Simulation summary

TiPdNiSi [F-43m] was studied in PBEsol (remark: doubtful: the cell is unstable against strain in DFT), where its single-crystal elastic constant C11 equals 172.9 GPa, its single-crystal elastic constant C12 equals 209.4 GPa and its single-crystal elastic constant C44 equals 5.65 GPa.
V [Im-3m, #229] (started as bcc) was studied in PET-OMAD-S (machine-learned potential), where its single-crystal elastic constant C11 equals 214.2 GPa, its single-crystal elastic constant C12 equals 136.2 GPa and its single-crystal elastic constant C44 equals -5.29 GPa. Experimentally, it has a C11 of 229 GPa (bcc), a C12 of 119 GPa (cubic, single crystal, 293 K) and a C44 of 42.6 GPa (bcc, 298 K).
Li2AuBr [Fm-3m] was studied in PBEsol, where its single-crystal elastic constant C11 equals 85.55 GPa, its single-crystal elastic constant C12 equals 6.35 GPa and its single-crystal elastic constant C44 equals -0.17 GPa.
Al3 Cu4 Ga1 [P4/mmm, #123] was studied in MACE-MPA-0 (machine-learned potential), where its single-crystal elastic constant C11 equals 119.3 GPa, its single-crystal elastic constant C12 equals 79.97 GPa, its single-crystal elastic constant C13 equals 97.67 GPa, its single-crystal elastic constant C33 equals 156.1 GPa and its single-crystal elastic constant C44 equals 57.51 GPa.
Ag2 Au1 In1 [F-43m, #216] was studied in PET-MAD-S 1.6 (machine-learned potential), where its single-crystal elastic constant C11 equals 131.1 GPa, its single-crystal elastic constant C12 equals 71.55 GPa, its single-crystal elastic constant C13 equals 54.30 GPa, its single-crystal elastic constant C33 equals 149.6 GPa and its single-crystal elastic constant C44 equals 13.04 GPa.
Hg1 K2 S4 Si1 [I-42m, #121] was studied in PBEsol (remark: doubtful: the cell is unstable against strain in DFT), where its single-crystal elastic constant C11 equals 39.02 GPa, its single-crystal elastic constant C12 equals 32.74 GPa, its single-crystal elastic constant C13 equals 24.74 GPa, its single-crystal elastic constant C33 equals 75.65 GPa and its single-crystal elastic constant C44 equals -20.97 GPa.
Ag5 Bi2 Cs1 [P3m1, #156] was studied in PET-MAD-S 1.6 (machine-learned potential), where its single-crystal elastic constant C11 equals 33.74 GPa, its single-crystal elastic constant C12 equals 54.45 GPa, its single-crystal elastic constant C13 equals 10.61 GPa, its single-crystal elastic constant C33 equals 42.82 GPa and its single-crystal elastic constant C44 equals -0.99 GPa.
Within PBEsol, Ga3 In1 Sb4 [P-43m, #215] is found to have a single-crystal elastic constant C11 of 73.41 GPa and a single-crystal elastic constant C12 of 36.19 GPa.
Within PET-OMAD-S (machine-learned potential), B2 La1 N1 Sb2 [I4/mmm, #139] is found to have a single-crystal elastic constant C11 of 77.53 GPa, a single-crystal elastic constant C12 of 72.06 GPa, a single-crystal elastic constant C13 of 63.92 GPa, a single-crystal elastic constant C33 of 158.0 GPa and a single-crystal elastic constant C44 of 29.46 GPa.
Ca1 S4 Se1 Zn4 [R3m, #160] was studied in PBEsol (remark: doubtful: the cell is unstable against strain in DFT), where its single-crystal elastic constant C11 equals 98.06 GPa, its single-crystal elastic constant C12 equals 47.47 GPa, its single-crystal elastic constant C13 equals 40.10 GPa, its single-crystal elastic constant C33 equals 126.3 GPa and its single-crystal elastic constant C44 equals -182.9 GPa.
Ga2 Pd1 Pt1 Sr1 [I-4m2, #119] was studied in PET-OMAD-S (machine-learned potential) (remark: doubtful: it relaxed to a cell whose proportions differ from the given one's by over 8%), where its single-crystal elastic constant C11 equals 97.58 GPa, its single-crystal elastic constant C12 equals 31.05 GPa, its single-crystal elastic constant C13 equals 76.00 GPa, its single-crystal elastic constant C33 equals 100.6 GPa and its single-crystal elastic constant C44 equals 35.21 GPa.
Al1 Au2 In1 [P4/mmm, #123] was studied in PET-OMat-S (machine-learned potential) (remark: doubtful: the cell is unstable against strain in DFT), where its single-crystal elastic constant C11 equals 67.05 GPa, its single-crystal elastic constant C12 equals 82.00 GPa, its single-crystal elastic constant C13 equals 60.68 GPa, its single-crystal elastic constant C33 equals 75.55 GPa and its single-crystal elastic constant C44 equals -25.60 GPa.